compound & system & functional & remark & reverse reaction barrier with the products still adsorbed [eV] \\
\hline
mono-Cl-terminated Si(100)-(2×1) (one Cl bonded to each dimer atom) & etch step (*Si)SiCl3 + HCl(g) → *SiH + SiCl4(g) (HCl breaking the last Si-Si back bond; once the site has reacted with 2 Cl2; Ge in place of one of the site's Si neighbours), periodic surface cell, 1.18 nm² in area & HSE06-D3(BJ)//r²SCAN+rVV10 with a ωB97M-V cluster correction & r2SCAN+rVV10 missed its lab check on barriers; a barrierless path may exist; a higher saddle may lie on the way; a lower path may exist; includes the strain of a crowded layer; other bonds change too; the saddle covers only a later part of the step; the saddle covers only part of the step & 3.46 \\